Simulation summary

- SnSSe [P63mc], neutral Vac_Se, 24 atoms per supercell, pure elements as reference: HSE06+D3(BJ) (remark: doubtful: it includes the strain energy of another functional's geometry) formation energy 1.87 eV
- Ti5Si [R32], neutral Vac_Si, in the titanium-rich limit, using a cell of 24 atoms: r2SCAN-L (remark: doubtful: it includes the strain energy of another functional's geometry) formation energy 2.45 eV
- HgZn2SSe2 [Cm], neutral Zn_Hg, 36 atoms per supercell, pure elements as reference: PET-OMat-S (machine-learned potential) formation energy -1.10 eV
- IrIn2 [Fm-3m], neutral Ir_i, in the iridium-rich limit, using a cell of 24 atoms: LAK (remark: doubtful: it includes the strain energy of another functional's geometry) formation energy -0.01 eV
- La2Rh3AuGa4 [P-4m2], neutral Vac_Ga (site 1 of 3), 30 atoms per supercell, pure elements as reference: PET-OMat-S (machine-learned potential) formation energy 1.55 eV
- La2SnGe2 [P4/mbm], neutral Vac_Sn, 30 atoms per supercell, pure elements as reference: PET-MAD-S 1.6 (machine-learned potential) formation energy 0.96 eV
- RhPd2In4 [I4/mmm], neutral In-on-Rh antisite, 28-atom cell, from the pure elements: DFT (PBEsol) formation energy 2.00 eV
- FePtNi2 [P4/mmm], neutral Vac_Pt, 32 atoms per supercell, pure elements as reference: r2SCAN meta-GGA formation energy 2.57 eV
- HgZnS2 [Pm], neutral Vac_S (site 5 of 6), 24 atoms per supercell, pure elements as reference: WC formation energy 2.01 eV
- AgH2SO5 [P-1], neutral Vac_H (site 1 of 2), 36 atoms per supercell, pure elements as reference: r2SCAN meta-GGA (remark: doubtful) formation energy 2.02 eV
- TaWSe3Te [Imm2], neutral Se_Te, 24 atoms per supercell, pure elements as reference: DFT-LDA (remark: doubtful: it includes the strain energy of another functional's geometry) formation energy -0.63 eV
- ruthenium triiodide [P63/mcm], neutral I_i, in the iodine-rich limit, using a cell of 24 atoms: HSE06+D3(BJ) (remark: doubtful: it includes the strain energy of another functional's geometry) formation energy 0.09 eV